crystal, space group, case, method, remark, result, measured
ScIn22MoSe30S6, Cm, -, r²SCAN+rVV10, -, volume 25 A^3/atom, -
Rh3Bi14, Fddd, -, r²SCAN+rVV10, -, ρ 11.25 g cm⁻³; decomposition energy (negative if stable) 29 meV per atom; cohesive energy of the solid 3.22 eV per atom; density of states at the Fermi level 0.43 per eV per atom, -
Ni3Mo4O15, P-1, -, r²SCAN+U+rVV10, -, largest atomic magnetic moment 1.69 Bohr magnetons; μ_0M_s 0.00 T; FM stabilisation energy against the most favourable competing order -6 meV per magnetic atom, -
CaPbGeO4, Pnma, -, DFT (PBEsol), -, E_f -2.0 eV per atom, -
Si5O(PO4)6, R-3, (0001) surface, r²SCAN+rVV10, may be polar, surface formation energy 1.7 J m⁻², -
Ni2Pd6CuAu3Al6, Amm2, -, r2SCAN meta-GGA, -, E_f -0.6 eV per atom, -
IrAl, P213, -, r2SCAN meta-GGA, -, ρ 13.02 g cm⁻³; decomposition energy (negative if stable) 173 meV per atom; cohesive energy of the solid 6.22 eV per atom, IrAl (Pm-3m): density = 13.709 g/cm³ (X-ray)
AlSb3, P63mc, -, HSE06 hybrid DFT, -, calculated min. direct gap 1.21 eV; calculated fundamental gap including spin–orbit effects 1.03 eV, -